Simulation summary

According to DFT-PBEsol, wurtzite Al0.67Sc0.33N with 2.08% In on the cation sublattice (zero external stress, random alloy modelled by one Al31Sc16InN48 SQS) (remark: the same calculation in r2SCAN+rVV10 missed its lab check) has an optical permittivity perpendicular to c of 5.45 and an optical permittivity along c of 5.77. According to DFT-HSE06, wurtzite GaN with 4.17% Sr and 4.17% Sn on the cation sublattice (zero external stress, random alloy modelled by one Ga44Sr2Sn2N48 SQS) (remark: the same calculation in r2SCAN+rVV10 missed its lab check) has an optical permittivity perpendicular to c of 5.24 and an optical permittivity along c of 5.37. According to DFT (LDA), wurtzite Al0.75Sc0.25N with 8.33% Mg and 8.33% Si on the cation sublattice (zero external stress, random alloy modelled by one Al28Sc12Si4Mg4N48 SQS) (remark: the same calculation in r2SCAN+rVV10 missed its lab check) has an optical permittivity perpendicular to c of 5.18 and an optical permittivity along c of 5.47. At the DFT (LDA) level, wurtzite Ga0.75Sc0.25N with 16.7% Y on the cation sublattice (zero external stress, random alloy modelled by one Ga28Sc12Y8N48 SQS) (remark: the same calculation in r2SCAN+rVV10 missed its lab check) shows an optical permittivity perpendicular to c of 6.42 and an optical permittivity along c of 6.57.